{"formula": "H2* → 2 H* on Al/Co-terminated CoAl(110) at 7.7 Cl nm⁻² precoverage", "case": "lateral cell area: 0.91 nm²", "xc": "r2SCAN+rVV10//rev-vdW-DF2", "remark": "not checked against measurements; it may split as it lands; the slab's lower magnetic state isn't used", "reaction energy at infinite separation of the adsorbed species [eV]": -1.29}
{"formula": "β-gallium sesquioxide", "case": "Al-Be pair (Al_Ga–Be_Ga), charge 0, spin 1/2, on the Ga site with 4 O at a mean 1.84 Å and the Ga site with 6 O at a mean 2.00 Å, about C1 symmetry, nucleus: Ga with 6 O at 1.92 to 2.08 Å, 2.08 Å from the atom with the most spin, the higher in isotropic coupling's size of 2 such", "xc": "DD-PBE0 on HSE06 geometries", "remark": "the isotropic part lacks core polarization", "Fermi contact term for ⁶⁹Ga [MHz]": -52.1, "b(⁶⁹Ga) (axial hf term, A∥ = a + 2b) [MHz]": -0.92}